Simulation summary

At the DFT-HSE06 level, PrRu2P2 (I4/mmm) shows a net magnetic moment μ of 0.42 Bohr magnetons per atom.
According to DFT-PBEsol, Sr substituting for K (site 1 of 2) in K3LaBr6 (R-3) (1 in 12) (remark: doubtful: the moment doesn't fit the electron count, so bands are partly filled on this k-mesh) has a net spin magnetic moment per cell of 0.563 Bohr magnetons and a largest on-site spin moment of 0.168 Bohr magnetons.
According to DFT-PBEsol, a neutral S-on-Se antisite (site 1 of 3) in Cd2Hg2SSe3 (P3m1) (32-atom cell) has a computed energy gap between occupied and unoccupied states of 0.000 eV.
At the DFT-r2SCAN level, Ca3Ni7Ge2 (R-3m) shows a formation energy from the elements of -0.29 eV atom⁻¹.
At the BLYP level, a hafnium atom occupying a titanium lattice site in TiCoSi (P-62m) (1/9 substitution) (remark: doubtful: the average over energy may be far from the value at the Fermi level itself, and can even change the other way) shows a near-Fermi-level density of states (DOS, window half-width ≈ 0.4 eV) of 0.706 states/eV per atom.
According to DFT-HSE06, a fluorine atom occupying a chlorine lattice site (site 4 of 4) in KMo2O2Cl7 (C2/c) (1/14 substitution) has a cell length a of 11.43 angstrom, a lattice constant b of 11.95 angstrom, a lattice constant c of 10.47 angstrom, a mean distance between the dopant and the closest atom of 1.897 angstrom and a lattice volume change on a per-atom basis of -1.421 %.
At the DFT-PBEsol level, a selenium atom occupying an arsenic lattice site in chalcopyrite CdSiAs2 (1/16 substitution) shows a substitution energy E_sub of 0.37 eV.
At the DFT-PBEsol level, Si4Sn3Ge (P-43m) shows a bulk modulus of 65 GPa.
At the DFT-PBEsol level, a neutral Pt vacancy in Hf5Pt3 (P63/mcm) (32-atom cell) shows a near-Fermi-level density of states (DOS, window half-width ≈ 0.4 eV) of 0.950 states/eV per atom.
According to DFT-HSE06, neutral phosphorus on the aluminum site in Ga2Al2P3Sb (C2) (32-atom simulation cell) has a computed energy gap between occupied and unoccupied states of 0.414 eV, a net spin magnetic moment per cell of 0.000 Bohr magnetons and a largest on-site spin moment of 0.000 Bohr magnetons.
At the DFT-r2SCAN level, Co5Pt2Pd (R3m) shows a near-Fermi-level density of states (DOS, window half-width ≈ 0.4 eV) of 0.896 states/eV per atom, a spin polarisation of the electronic states near the Fermi level of -67.14 % and a largest on-site spin moment of 2.113 Bohr magnetons.
According to HSEsol, a neutral O interstitial in Sr2CuP2O8 (C2/m) (26-atom cell) (remark: not the ground state) has a computed energy gap between occupied and unoccupied states of 3.336 eV, a net spin magnetic moment per cell of 2 Bohr magnetons and a largest on-site spin moment of 0.769 Bohr magnetons.
According to DFT (LDA), Mn2Au3Al (P4mm) has a near-Fermi-level density of states (DOS, window half-width ≈ 0.4 eV) of 0.663 states/eV per atom, a spin polarisation of the electronic states near the Fermi level of -50.00 % and a largest on-site spin moment of 3.764 Bohr magnetons.
At the DFT-PBEsol level, the (010) surface of La2InGe (Amm2) (6.9 Å thick film) (remark: doubtful: the cell's symmetry or starting geometry may have kept it from a lower structure) shows a γ_surf of 1.15 J m-2.
At the DFT-PBEsol level, Cu2GeS2Se (Imm2) shows a formation energy from the elements of -0.33 eV atom⁻¹.
At the DFT-HSE06 level, an aluminum atom occupying a cobalt lattice site (site 1 of 2) in Co3B2O6 (Pnnm) (1/12 substitution) (remark: not the ground state) shows a computed largest gap near E_F of 1.933 eV, a computed energy gap between occupied and unoccupied states of 1.933 eV, a net spin magnetic moment per cell of 32 Bohr magnetons and a largest on-site spin moment of 2.709 Bohr magnetons.